First-principles data

When the gas-phase dissociative ionization e⁻ + TaOI → TaO + I⁺ + 2 e⁻ is calculated with CCSD(T)//ωB97X-D3(BJ) (remark: not checked against measurements; includes a large, rough spin-orbit shift; a ground state's spin is unsure), the 0 K thermochemical threshold energy is 12.98 eV. When the gas-phase dissociative electron attachment e⁻ + AlF3(NHMe2) → AlF2(NHMe2) + F⁻ is calculated with CCSD(T)//ωB97X-D3(BJ) (remark: not checked against measurements), the 0 K thermochemical threshold energy is 3.89 eV. When the EI fragmentation Co(CO)$_2$(NO) + e⁻ → [CO]⁺ + Co(CO)(NO) + 2e⁻ (gas phase) is calculated with ωB97M-V//ωB97X-D3(BJ) (remark: not checked against measurements; spin-contaminated), the 0 K thermochemical threshold energy is 15.43 eV. We ran ωB97M-V//ωB97X-D3(BJ) on the gas-phase ion-pair formation e⁻ + Hthd → thd⁺ (rearranged) + H⁻ + e⁻ (parent molecule: 2,2,6,6-tetramethyl-3,5-heptanedione (enol), thd: the neutral radical of the 2,2,6,6-tetramethyl-3,5-heptanedionato ligand) (remark: not checked against measurements) and found that its 0 K thermochemical threshold energy is 9.44 eV. When the gas-phase ion-pair formation e⁻ + Sc(vinyl)Cl2 → Sc(vinyl)Cl⁺ + Cl⁻ + e⁻ is calculated with B2GP-PLYP-D3(BJ)//ωB97X-D3(BJ) (remark: not checked against measurements), the 0 K thermochemical threshold energy is 8.13 eV. When the gas-phase dissociative ionization e⁻ + SiEt3 → SiEt2 + C2H5⁺ + 2 e⁻ is calculated with CCSD(T)//ωB97X-D3(BJ) (remark: not checked against measurements), the 0 K thermochemical threshold energy is 10.59 eV. When the gas-phase dissociative electron attachment e⁻ + SbCl3(NH3) → SbCl2(NH3)⁻ (as loosely held pieces) + Cl is calculated with PBE0-D3(BJ)//ωB97X-D3(BJ) (remark: not checked against measurements; a ground state's spin is unsure), the 0 K thermochemical threshold energy is 1.71 eV. We ran r2SCAN-D4//ωB97X-D3(BJ) on the gas-phase dissociative electron attachment e⁻ + BH2(NEtMe) → BH(NEtMe)⁻ + H (remark: not checked against measurements) and found that its 0 K thermochemical threshold energy is 4.53 eV. When the gas-phase dissociative electron attachment e⁻ + AlCl3(NHMe2) → AlCl2(NHMe2) + Cl⁻ is calculated with r2SCAN-D4//ωB97X-D3(BJ) (remark: not checked against measurements), the 0 K thermochemical threshold energy is 1.72 eV. We ran ωB97M-V//ωB97X-D3(BJ) on the gas-phase dissociative electron attachment e⁻ + CrO2F → CrO2⁻ + F (remark: not checked against measurements; the double hybrid and the other functionals disagree) and found that its 0 K thermochemical threshold energy is 2.29 eV. When the O-loss channel forming RhBr$_2$⁻ in DEA to gaseous RhOBr$_2$ is calculated with ωB97M-V//ωB97X-D3(BJ) (remark: not checked against measurements; unsure, as CCSD(T) disagrees), the 0 K thermochemical threshold energy is -0.33 eV. We ran r2SCAN-D4//ωB97X-D3(BJ) on the gas-phase ion-pair formation e⁻ + BMe2(StBu) → BMe(StBu)⁺ + CH3⁻ + e⁻ (remark: not checked against measurements) and found that its 0 K thermochemical threshold energy is 10.02 eV. We ran CCSD(T)//ωB97X-D3(BJ) on the electron-induced heterolytic cleavage CrOBr → CrO⁺ + Br⁻ in the gas phase (remark: not checked against measurements; some of this molecule's thresholds have a large triples correction; spin-contaminated) and found that its 0 K thermochemical threshold energy is 8.72 eV. We ran r2SCAN-D4//ωB97X-D3(BJ) on the gas-phase dissociative ionization e⁻ + HfCl4(OMe2) → HfCl3(OMe2) + Cl⁺ + 2 e⁻ (remark: not checked against measurements) and found that its 0 K thermochemical threshold energy is 18.14 eV. We ran r2SCAN-D4//ωB97X-D3(BJ) on the gas-phase dissociative ionization e⁻ + SiF3(NHtBu) → SiF3⁺ + NHtBu + 2 e⁻ (remark: not checked against measurements) and found that its 0 K thermochemical threshold energy is 13.80 eV. When the EI fragmentation B(SiH$_3$)Cl$_2$ + e⁻ → [SiH$_3$]⁺ + BCl$_2$ + 2e⁻ (gas phase) is calculated with CCSD(T)//ωB97X-D3(BJ) (remark: not checked against measurements), the 0 K thermochemical threshold energy is 11.76 eV. We ran B2GP-PLYP-D3(BJ)//ωB97X-D3(BJ) on the gas-phase ion-pair formation e⁻ + AlMe2(SiCl3) → AlMe(SiCl3)⁺ + CH3⁻ + e⁻ (remark: not checked against measurements) and found that its 0 K thermochemical threshold energy is 10.04 eV. We ran CCSD(T)//ωB97X-D3(BJ) on the WF⁺ + F + 2e⁻ channel in electron ionization of gaseous WF$_2$ (remark: not checked against measurements; a ground state's spin is unsure) and found that its 0 K thermochemical threshold energy is 14.39 eV. We ran CCSD(T)//ωB97X-D3(BJ) on the gas-phase dissociative electron attachment e⁻ + MnCl2 → MnCl + Cl⁻ (remark: not checked against measurements) and found that its 0 K thermochemical threshold energy is 0.98 eV. When the gas-phase dissociative electron attachment e⁻ + RuMe2 → RuMe⁻ + CH3 is calculated with ωB97M-V//ωB97X-D3(BJ) (remark: not checked against measurements; spin-contaminated), the 0 K thermochemical threshold energy is 1.61 eV. When dissociative ionization of gaseous C$_3$F$_3$ to CF$_2$C⁺ + CF + 2e⁻ by electron impact (parent molecule: trifluoropropargyl radical) is calculated with ωB97M-V//ωB97X-D3(BJ) (remark: not checked against measurements), the 0 K thermochemical threshold energy is 15.89 eV. When the reaction ZrF$_2$Cl(g) + e⁻ → ZrF$_2$(g) + Cl⁻(g) is calculated with B2GP-PLYP-D3(BJ)//ωB97X-D3(BJ) (remark: not checked against measurements; a ground state's spin is unsure), the 0 K thermochemical threshold energy is 1.89 eV. When the Re⁺ + Br + 2e⁻ channel of gas-phase ReBr electron ionization is calculated with ωB97M-V//ωB97X-D3(BJ) (remark: not checked against measurements; a ground state's spin is unsure), the 0 K thermochemical threshold energy is 10.28 eV. When the gas-phase dissociative ionization e⁻ + HfEtCl → HfEt + Cl⁺ + 2 e⁻ is calculated with PBE0-D3(BJ)//ωB97X-D3(BJ) (remark: not checked against measurements; the spin-orbit correction may lower a closed shell slightly too much), the 0 K thermochemical threshold energy is 18.17 eV.